Computed values

According to HSE06-D3(BJ), the band of the bend of OH bonded to Hf and Si (one mode per cell) at the reacting site before the step O-HfCl3* + H2 → O-HfHCl2* + HCl (earlier: HfCl4 binds at O-H and loses Cl as HCl) on low-cristobalite SiO2(101) (single-silanol coverage: 4.9 nm⁻²) (slab model with a cell area of 1.6 nm²) (remark: not checked against measurements) has an out-of-plane IR intensity per cell of 140 km/mol. According to r²SCAN+rVV10, the band of the umbrella of CH3 bonded to N (mixed with the antisymmetric deformation of CH3 bonded to N; 6 modes per cell) at the reacting site after the step HfCp(NMe2)3 → Hf(C5H5)(NMe2)2* + NMe2* on bare p(2x2) Si(100) slab with buckled Si–Si dimers (slab model with a cell area of 1.2 nm²) (remark: not checked against measurements; the product may have lower forms) has an out-of-plane IR intensity per cell of 4.4 km/mol.